Simulation summary

Q: What does revPBE give for Co3ZnN (Pm-3m) (spins ferromagnetic)?
A: The calculated band gap is 0.00 eV.

Task: estimate the r2SCAN result for FeCoPd₂ (F4̄3m) (using the FeCoNi₂ cell parameters).
Answer: calculated band gap 0.00 eV